- BaPdAs2 [Cmcm], on the lattice of BaPdSb2: PET-MAD-S 1.6 (machine-learned potential) minimum optical phonon frequency ω_min at the Γ point (imaginary modes negative) -77.12 1/cm
- orthorhombic AgSSbSe2 [Cmc21]: DFT (PBEsol) enthalpy of formation -0.05 eV atom⁻¹
- Ca2Hf3O8 [C2/m]: DFT (PBEsol) cell volume per atom 13.9 Å³/atom
- tetragonal Hf2PdPt3 [P4mm]: r²SCAN+D3(BJ)+SOC calculated band gap 0.00 eV
- HfScPdAu3 [Imm2]: r2SCAN meta-GGA cell volume per atom 17.9 Å³/atom
- tetragonal BNi2 [I4/mcm]: optB88-vdW DOS near EF (about ±0.2 eV) 0.606 states/eV per atom
- tetragonal AgAl2NaS4 [I-4]: MACE-MPA-0+D3(BJ) (machine-learned potential) (remark: without LO-TO splitting) highest-frequency Γ mode without LO–TO splitting 450 1/cm
- monoclinic I6NbO2Ta [Cm]: DFT (PBEsol) (remark: doubtful) directional harmonic mean hole mass ⟨1/mh*⟩⁻¹ 0.830 m₀
- Au2AgIn [I4/mmm]: DFT (PBEsol) elastic constant C13 124.3 GPa, elastic constant C33 142.9 GPa, elastic constant C44 37.39 GPa, intraband plasma frequency ωp (isotropic average) 8.626 eV, bare in-plane plasma frequency ωp,ab 8.655 eV, free-carrier plasma energy in the c direction 8.569 eV
- rhombohedral Al3In2N4Sb [R3m]: r2SCAN meta-GGA enthalpy of formation -0.43 eV atom⁻¹
- trigonal AlIn2P3 [P3m1]: GFN1-xTB (tight binding) cell volume per atom 24.6 Å³/atom
- Sc2SiSe [C2/m]: LAK calculated band gap 0.00 eV
- trigonal AsBaO6Rh [P312], in the unit cell of BaRhSbO6: HSE06 hybrid DFT mean nearest-neighbour distance 1.981 Å, avg. NN distance at the As site (6 neighbors) 1.869 Å
- LiIn2SbTe2 [I-4m2], +0.75% biaxial strain in the (110) plane: HSE06 hybrid DFT calculated band gap 1.08 eV
- CsRbHgO2 [I4mm]: TASK (remark: doubtful) directional harmonic mean hole mass ⟨1/mh*⟩⁻¹ 2.308 m₀
- orthorhombic Al2NiTi [Cmcm]: DFT (PBEsol) incompressibility 137 GPa